{"formula": "CuGaSi2As4", "sg": "I-42m", "xc": "r2SCAN", "mass per unit volume [g cm⁻³]": 4.82, "cohesive energy of the solid [eV atom⁻¹]": 3.62}
{"formula": "marcasite-type MnSb2", "sg": "Pnnm", "xc": "PBE", "mass per unit volume [g cm⁻³]": 7.44, "energy relative to competing phases [meV per atom]": 11, "cohesive energy of the solid [eV atom⁻¹]": 3.09, "density of states at the Fermi energy [per eV per atom]": 0.76}
{"formula": "MoTaLiO6", "sg": "P-421m", "xc": "r2SCAN", "mass per unit volume [g cm⁻³]": 6.26, "energy relative to competing phases [meV per atom]": 0, "cohesive energy of the solid [eV atom⁻¹]": 6.15}
{"formula": "barium thorium oxide", "sg": "Pm-3m", "xc": "r2SCAN", "mass per unit volume [g cm⁻³]": 7.24, "energy relative to competing phases [meV per atom]": 109, "cohesive energy of the solid [eV atom⁻¹]": 6.81, "observed": "density 7.63 g/cm³ (cubic perovskite, theoretical density)"}
{"formula": "HgCs2Se2", "sg": "Pbam", "xc": "r2SCAN+rVV10", "mass per unit volume [g cm⁻³]": 5.19, "energy relative to competing phases [meV per atom]": -37, "cohesive energy of the solid [eV atom⁻¹]": 2.59}
{"formula": "Si", "sg": "P3121", "xc": "r2SCAN", "mass per unit volume [g cm⁻³]": 2.26, "energy relative to competing phases [meV per atom]": 103, "cohesive energy of the solid [eV atom⁻¹]": 4.56, "observed": "Si (diamond cubic, Fd-3m): density 2329 kg/m³, or 2.329 g/cm³ (298 K); Si (diamond, Fd-3m): cohesive energy 4.64 eV per atom"}
{"formula": "MoNbB", "sg": "Cmcm", "xc": "r2SCAN", "mass per unit volume [g cm⁻³]": 8.59, "energy relative to competing phases [meV per atom]": 42, "cohesive energy of the solid [eV atom⁻¹]": 6.64, "density of states at the Fermi energy [per eV per atom]": 0.38}
{"formula": "Pd3Ni9Ti4", "sg": "P-3m1", "xc": "r2SCAN", "mass per unit volume [g cm⁻³]": 8.74, "energy relative to competing phases [meV per atom]": 58, "cohesive energy of the solid [eV atom⁻¹]": 5.01, "density of states at the Fermi energy [per eV per atom]": 0.19}